Crystal; Space group; System; Theory; Remark; Result
ordered Ta0.5Nb0.5As0.5P0.5; #44; (010) facet, 10.2 Å thick film; GGA-PBE; -; density of electronic states g(E) within roughly 0.2 eV on either side of the Fermi level 0.548 states/eV per atom
3R-NbSe2; -; isolated sheet, 1 layer thick; GGA-PBEsol; -; density of electronic states g(E) within roughly 0.2 eV on either side of the Fermi level 0.884 states/eV per atom
HfTa2Nb2C5; Imm2; (010) surface, 6.7 Å film; GGA-PBEsol; doubtful: the k-mesh, or the interpolation on it, may be too coarse; density of electronic states g(E) within roughly 0.2 eV on either side of the Fermi level 0.308 states/eV per atom
PtGa; -; thin (001)-oriented layer, approximately 8 Å thick, with Co on the outermost Pt sites; GGA-PBE; -; "density of electronic states g(E) within roughly 0.2 eV on either side of the Fermi level 0.710 states/eV per atom; spin polarization near E_F -40.33 %; maximum atom-resolved spin moment 1.053 Bohr magnetons"
Au; -; thin (111)-oriented layer, approximately 12 Å thick, with Ni on the outermost Au sites; GGA-PBEsol; -; "density of electronic states g(E) within roughly 0.2 eV on either side of the Fermi level 1.550 states/eV per atom; spin polarization near E_F -77.91 %; maximum atom-resolved spin moment 0.746 Bohr magnetons"
4H-Ag; #194; (0001) facet, 4.7 Å thick film; PBE+D4; doubtful: the k-mesh, or the interpolation on it, may be too coarse; density of electronic states g(E) within roughly 0.2 eV on either side of the Fermi level 0.292 states/eV per atom
In; #225; (001) facet, 9.5 Å thick film; DFT-LDA; doubtful; density of electronic states g(E) within roughly 0.2 eV on either side of the Fermi level 0.555 states/eV per atom
AgAl; R-3m; (11-20) surface, 7.3 Å film; GGA-PBEsol; -; density of electronic states g(E) within roughly 0.2 eV on either side of the Fermi level 0.316 states/eV per atom
fcc Ru; -; (111) facet, 11.0 Å thick film; DFT-LDA; -; density of electronic states g(E) within roughly 0.2 eV on either side of the Fermi level 1.297 states/eV per atom
IrSi2; #225; (111) facet, 16.4 Å thick film; vdW-DF-C09; -; density of electronic states g(E) within roughly 0.2 eV on either side of the Fermi level 0.421 states/eV per atom
AuCu3-type ScIn3; -; -; DFT-LDA; -; density of electronic states g(E) within roughly 0.2 eV on either side of the Fermi level 0.490 states/eV per atom
Pt2CuAl6; #164; (10-10) facet, 10.8 Å thick film; GGA-PBE; -; density of electronic states g(E) within roughly 0.2 eV on either side of the Fermi level 0.411 states/eV per atom